Simulation summary

Formula & Symmetry & Case & Functional & Remark & Result \\
\hline
Mo & Im-3m & interstitial H at the 1/2⟨111⟩ screw dislocation, Burgers vector 1/2⟨111⟩, line along ⟨111⟩, one defect per 8.1 Å of line & GGA-PBEsol & the same calculation in r2SCAN missed its lab check in other metals & binding energy to the dislocation (positive = attractive) 0.50 eV \\
Si & Fd-3m & In on Si's site at the Frank partial of interstitial type, Burgers vector 1/3⟨111⟩, line along ⟨110⟩, fault plane (111), core structure: 5/7 ring, with every atom fourfold, one defect per 15.4 Å of line & HSE06 on r²SCAN geometries & the same calculation in r2SCAN missed its lab check & defect–dislocation binding energy for q = -1, positive for attraction 1.03 eV; defect–dislocation binding energy for q = 0, positive for attraction 1.42 eV \\